Ba5Sr12Ca (Cmmm); r2SCAN; volume per atom: 58.5 Å3/atom
BaV4O9 (P2/c); r2SCAN+U; m*_DOS (electrons): 16 m0; 300 K effective density of conduction-band states NC: 1.6e+21 per cm³; CB1–CB2 separation within the CBM spin channel: 0.00 eV; effective mass of a hole (m*h): 3.6 m0; DOS effective mass m*_DOS (holes): 5.3 m0; 300 K effective density of valence-band states NV: 3e+20 per cm³
CuAgGa4 (P4/mmm); r2SCAN; density of states at the Fermi energy: 0.27 per eV per atom
Ba2LaWO6 (C2/m); r2SCAN+U; CBM effective mass: 0.99 m0
Mg2Pd2In (R-3m); r2SCAN; mean Bader charge on magnesium atoms: 1.55 e; mean Bader charge on palladium atoms: -1.51 e; mean Bader charge on indium atoms: -0.07 e
Sr2PbTiO6 (P21/c); r2SCAN; valence-band hole effective mass at an angle of 15° to a: 2.8 m0; effective hole mass parallel to b: 2.9 m0; mh* (15° from c*): 3.4 m0
Er2Ni2In (P4/mbm); r2SCAN; volume per atom: 19.1 Å3/atom
C14H18N2O5Zn (C2/c); HSE06; computed direct gap Eg^dir: 3.49 eV; computed band gap in the presence of spin-orbit coupling: 3.49 eV
K2Pd(SeO4)2 (P-1); r2SCAN; E above hull: 0.0 meV/atom; atomization energy per atom: 3.71 eV/atom; mass density: 3.26 g cm⁻³
AgHgPS3 (Cc); r2SCAN shifted to the HSE06 gap; long-wavelength refractive index: 2.75; high-frequency dielectric constant: 7.54; 589 nm refractive index: 3.09; birefringence Δn at long wavelengths: 0.239; 589 nm birefringence: 0.367; photon energy at which the direct absorption coefficient reaches 1 μm⁻¹: 2.41 eV
C15H8BrNS2 (P-1); r2SCAN+rVV10; ratio of bulk modulus to shear modulus: 2.50; compressional wave velocity: 3.18 km/s; shear sound velocity: 1.63 km/s; average elastic wave velocity vm: 1.82 km/s; θD: 239 K; minimum lattice contribution to the thermal conductivity: 0.69 W/m·K
Sr2CuAgN (P4/mmm); r2SCAN; EFG Vzz (Sr): -15.2 ×10²¹ V/m²; asymmetry parameter η of the Sr EFG tensor: 0.32; absolute value of eQV_zz/h at the strontium nucleus: 112 MHz; max. NQR freq. (Sr): 18.5 MHz; EFG Vzz (Cu): -8.42 ×10²¹ V/m²; asymmetry parameter η of the Cu EFG tensor: 0.00